Computed values

Calculations on monoclinic Cr$_3$W$_2$ [C2/m, monoclinic] with DFT (PBEsol) yield a volume per atom of 13 Å3/atom.
Calculations on a two-dimensional crystal of WMoO$_6$ (+0.8% biaxial strain in its plane) with TASK yield a directionally averaged hole effective mass (harmonic mean) of 1.174 m0.
Calculations on Pt2Pd2Co5 [C2/m] with MACE-MPA-0 (machine-learned potential) (remark: without LO-TO splitting) yield a maximum zone-center phonon frequency (no LO-TO splitting) of 220 cm⁻¹.
With r2SCAN meta-GGA, we obtain for rhombohedral Hg$_7$Se$_6$Te [R3m, rhombohedral] (at 1 GPa) a volume per atom of 30 Å3/atom.
With r2SCAN meta-GGA, we obtain for tetragonal AuGaS$_2$ [P4$_2$/m, tetragonal] a conduction-band effective mass of 1.08 m0.
Calculations on orthorhombic CdZr$_3$N [Cmcm, orthorhombic] with MACE-MPA-0 (machine-learned potential) yield an isotropic shear modulus μ (Hill approximation) of 54.29 GPa, a Young's modulus (Voigt–Reuss–Hill average) of 142.8 GPa, a Hill-averaged Poisson ratio of 0.315, a longitudinal wave velocity of the polycrystalline aggregate of 5.272 km s⁻¹, a polycrystalline transverse sound velocity of 2.741 km s⁻¹ and an elastic Debye temperature θ$_D$ of 346.0 K.
Calculations on monoclinic HfGe$_2$Si$_3$N$_8$ [Cc, monoclinic] with r2SCAN meta-GGA yield a lowest Γ-point phonon frequency excluding acoustic modes (imaginary reported as negative) of 94.05 cm⁻¹, a direction-averaged optical dielectric constant of 4.637 and a n$_{avg}$ (long-wavelength limit, mean over directions) of 2.153.
Calculations on orthorhombic Zr$_3$Bi$_2$P [Cmcm, orthorhombic] with r2SCAN meta-GGA yield a mean density of states in a window of roughly ±0.4 eV centred on E$_F$ of 0.507 states/eV per atom, an isotropic shear modulus μ (Hill approximation) of 64.84 GPa, a Young's modulus (Voigt–Reuss–Hill average) of 161.6 GPa, a Hill-averaged Poisson ratio of 0.246, a longitudinal wave velocity of the polycrystalline aggregate of 4.674 km s⁻¹ and a polycrystalline transverse sound velocity of 2.713 km s⁻¹.
Calculations on monoclinic RbSeO$_2$F [P2$_1$/m, monoclinic] (+1.6% biaxial strain in the (001) plane, other dimensions held) with HSE03 yield a calculated E$_g$ (direct) of 4.976 eV.
Calculations on orthorhombic Pd$_2$Pt$_6$In [Imm2, orthorhombic] with HSE06 hybrid DFT yield an E$_f$ of -0.3 eV/atom.
With AM05, we obtain for V5MnSi2 [P-4m2] (+0.75% uniaxial strain along [001]) a mean density of states in a window of roughly ±0.2 eV centred on E$_F$ of 0.715 states/eV per atom.
With MS0, we obtain for CuAu-ordered CuGaS$_2$ a conduction-band effective mass of 0.17 m0. In experiments on CuGaS2 (I-42d), the electron mass is 0.13 m_e (phase-shift-difference).